Computed values

## Lu on CdZnTe2(001)
DFT (r2SCAN) results
specific interfacial energy: -1.43 J/m^2

## GaS/Sb2Te2Se bilayer
r2SCAN+rVV10 with HSE06 band edges results
remark: this method failed a lab check: barrier for holes
valence band offset of Sb2Te2Se with respect to GaS: 1.614 eV

## CuPt deposited on amorphous Al2O3
DFT (r2SCAN) results
remark: a learned potential made the glass; this method failed a lab check: effective work function on HfO₂
effective work function of the metal on the dielectric: 4.931 eV

## interface between ZrAs and AlN(0001)
r2SCAN with HSE06 band edges results
remark: this method failed its lab check
n-type barrier height: 2.28 eV
p-type barrier height: 3.32 eV

## high-temperature BaSiO3(001)/monoclinic Ag2ZnSiO4(010) interface
r2SCAN+rVV10 results
W_sep: 1.12 J/m^2
shortest nearest-neighbour distance across the interface: 1.97 Å
interfacial dipole shift: -1.65 eV

## P42/mnm CoGa3(001) on C2/c Li3TaO4(001)
r2SCAN+rVV10 with HSE06 band edges results
remark: this method failed a lab check: a barrier's change between two metals on one substrate
n-type barrier height: 2.33 eV
p-type barrier height: 3.83 eV

## BaHf0.25Sn0.75O3/LaLuO3 on a (001) LaLuO3 substrate
a dielectric-dependent hybrid + SOC results
remark: this method failed a lab check: barrier for electrons
conduction band offset of LaLuO3 with respect to BaHf0.25Sn0.75O3: 3.052 eV

## A15 Nb3Au(100)/tetragonal Ba4As2O(001) interface
r2SCAN+rVV10 results
remark: this method failed a lab check: work of separation
W_sep: 1.99 J/m^2

## BN(110) (zinc blende structure)/Pt(001) interface
r2SCAN+rVV10 with HSE06 band edges results
n-type barrier height: 3.31 eV

## GaAs/AlAsSb (Sb content 37.5%) on a (001) GaP0.625Sb0.375 substrate
HSE06 + SOC results
conduction band offset of AlAs0.625Sb0.375 with respect to GaAs: 0.139 eV
valence band offset of GaAs with respect to AlAs0.625Sb0.375: -0.063 eV
calculated energy gap of GaAs: 1.215 eV
calculated energy gap of AlAs0.625Sb0.375: 1.290 eV

## S substituting for Ge or Si at the Si/Si0.75Ge0.25(001) interface, areal density 1.66 × 10¹⁴ cm⁻²
DFT (r2SCAN) results
remark: the alloy is an ordered stand-in
solute energy relative to the main interface site (Si site, second atomic layer on the Si side): 0.05 eV
total energy with the impurity replacing Si in the interior of Si minus that with it at the main interface site: 0.06 eV

## Pmmn Cu3Ge(100) on Cmcm VB(111)
r2SCAN+rVV10 results
W_sep: 3.18 J/m^2
shortest nearest-neighbour distance across the interface: 2.06 Å
contact potential difference Φ(Cu3Ge) − Φ(VB): 0.19 eV